Computed values

Q: What does r²SCAN give for As1 Ga1 In5 P1 Sb4 (space group Cm, monoclinic) (under uniaxial strain of +0.5% in the [100] direction)?
A: The lowest q = 0 optical phonon frequency ν_opt (minus sign if imaginary) is 34.34 cm^-1.

Task: estimate the r²SCAN result for Cd3 Hg2 S4 Se1 (space group R3m, rhombohedral) ((0001) biaxial strain, ε∥ = +3%, ε⊥ = 0) (remark: without LO-TO splitting).
Answer: top zone-centre optical mode 270 cm^-1

Q: What does MACE-MPA-0 (machine-learned potential) give for ZrFeRhGa (space group F-43m)?
A: The V/N is 15 Å³/atom.

Q: What does GGA-PBEsol give for InGaBSb3 (space group Imm2)?
A: The bulk modulus K is 59 GPa.

Task: estimate the r²SCAN result for Cs3 Cu1 Rb2 Sb2 (space group R3̄m, rhombohedral) (under +4.5% shear between [0001] and [112̄0]) (remark: without LO-TO splitting).
Answer: top zone-centre optical mode 230 cm^-1

Task: estimate the DFT-LDA result for TiSiO₄ (titanium orthosilicate) (space group I4̄, tetragonal) (remark: doubtful).
Answer: direction-averaged hole mass mh (harmonic mean) 1.595 m₀

Q: What does DFT-LDA give for NbW2C2N (space group Amm2)?
A: The V/N is 10 Å³/atom.

In experiments on TiO2 (P42/mnm), the band gap is 3.02 eV (rutile).
Q: What does HSE give for rutile (titania)?
A: The calculated bandgap energy is 3.4 eV.

Task: estimate the rVV10 result for ZrTe (zirconium monotelluride) (space group P4/nmm, tetragonal) (-2.4% isotropic strain within the (001) plane) (remark: without LO-TO splitting).
Answer: top zone-centre optical mode 199 cm^-1

Q: What does PET-OMAD-S (machine-learned potential) give for Cd1 Mg2 Se5 Zn2 (space group I4̄m2, tetragonal) (remark: without LO-TO splitting)?
A: The top zone-centre optical mode is 324 cm^-1.

Q: What does GGA-PBEsol give for Ag1 Ba4 C2 Li1 O10 (space group I4̄2m, tetragonal) (remark: without LO-TO splitting)?
A: The top zone-centre optical mode is 1415 cm^-1.

Task: estimate the HSE result for As3 Ba3 In2 P1 (space group C2, monoclinic).
Answer: lowest q = 0 optical phonon frequency ν_opt (minus sign if imaginary) 39.95 cm^-1

Task: estimate the PET-MAD-S 1.6+D3(BJ) (machine-learned potential) result for Ra3BaO4 (space group Cmmm) (remark: without LO-TO splitting).
Answer: top zone-centre optical mode 345 cm^-1

Task: estimate the r²SCAN result for Ag1 P1 Pt5 (space group P4/mmm, tetragonal).
Answer: V/N 16 Å³/atom

Task: estimate the SevenNet-0 (machine-learned potential) result for Ni2 Y1 Zn1 (space group P6₃/mmc, hexagonal).
Answer: bulk modulus K 100 GPa

Q: What does MS2 give for Al2 Ga1 N4 Sc1 (space group P3m1, trigonal) (at 3 GPa)?
A: The calculated bandgap energy is 3.2 eV.

Q: What does OFR2 give for Bi1 In1 Pd3 Sn1 (space group R3, rhombohedral)?
A: The V/N is 20 Å³/atom.

Q: What does GGA-PBEsol give for La1 Li1 Se4 Sr2 (space group P2/m, monoclinic)?
A: The electron effective mass is 0.44 m₀.

Task: estimate the HSE result for Ge1 Pt2 Si1 Ti2 (space group R3m, rhombohedral) (uniaxial strain ∥ [0001]: -2.25%, transverse dimensions constant).
Answer: calculated min. direct gap 2.030 eV

Task: estimate the HSE result for Li1 Rh1 Se2 (space group P3̄m1, trigonal) (remark: doubtful).
Answer: electron effective mass 0.49 m₀

Task: estimate the HSE result for ordered Ga₁.₅Al₀.₅O₃ (space group R3̄, rhombohedral).
Answer: V/N 10 Å³/atom

Q: What does PET-MAD-S 1.6+D3(BJ) (machine-learned potential) give for C3 Si2 Ti1 (space group P6₃mc, hexagonal)?
A: The modulus of rigidity (Hill average) is 121.3 GPa, the VRH Young's modulus is 302.5 GPa, the single-crystal elastic constant C11 is 419.7 GPa, the single-crystal elastic constant C12 is 110.2 GPa, the single-crystal elastic constant C13 is 73.58 GPa and the single-crystal elastic constant C33 is 435.0 GPa.

Q: What does GGA-PBEsol give for Al3 As1 Ga1 P2 Sb1 (space group Pmm2, orthorhombic)?
A: The bulk modulus K is 72 GPa.

Q: What does HSE03 give for Ba1 La1 Si2 Zn2 (space group P3̄m1, trigonal)?
A: The V/N is 25 Å³/atom.